Simulation summary

1. CaGeAs (P4/nmm): DFT-r2SCAN spectral reflectance R(λ) at 450 nm 38 %, spectral reflectance R(λ) at 550 nm 47 %, spectral reflectance R(λ) at 633 nm 40 %, spectral reflectance R(λ) at 650 nm 38 %
2. tetragonal AgAu$_{4}$Zn$_{2}$ (I4/mmm): DFT-r2SCAN spectral reflectance R(λ) at 450 nm 61 %, spectral reflectance R(λ) at 550 nm 71 %, spectral reflectance R(λ) at 633 nm 81 %, spectral reflectance R(λ) at 650 nm 81 %
3. SrPd2P4 (Fddd): DFT-r2SCAN spectral reflectance R(λ) at 450 nm 37 %, spectral reflectance R(λ) at 550 nm 41 %, spectral reflectance R(λ) at 633 nm 38 %, spectral reflectance R(λ) at 650 nm 38 %
4. cubic Ti$_{7}$NbN$_{8}$ (Fm-3m): DFT-r2SCAN spectral reflectance R(λ) at 450 nm 38 %, spectral reflectance R(λ) at 550 nm 79 %, spectral reflectance R(λ) at 633 nm 89 %, spectral reflectance R(λ) at 650 nm 90 %
5. monoclinic Rh₃CuB₂ (C2/m): DFT-r2SCAN spectral reflectance R(λ) at 450 nm 48 %, spectral reflectance R(λ) at 550 nm 55 %, spectral reflectance R(λ) at 633 nm 58 %, spectral reflectance R(λ) at 650 nm 58 %
6. Cu$_{2}$Cd Laves phase (P6$_{3}$/mmc): DFT-r2SCAN spectral reflectance R(λ) at 450 nm 64 %, spectral reflectance R(λ) at 550 nm 76 %, spectral reflectance R(λ) at 633 nm 83 %, spectral reflectance R(λ) at 650 nm 84 %
7. Sr2RhAuIn4 (Amm2): DFT-r2SCAN spectral reflectance R(λ) at 450 nm 53 %, spectral reflectance R(λ) at 550 nm 49 %, spectral reflectance R(λ) at 633 nm 51 %, spectral reflectance R(λ) at 650 nm 51 %
8. cubic CsHgCl$_{3}$ (Pm-3m): r²SCAN+rVV10 spectral reflectance R(λ) at 450 nm 15 %, spectral reflectance R(λ) at 550 nm 14 %, spectral reflectance R(λ) at 633 nm 14 %, spectral reflectance R(λ) at 650 nm 14 %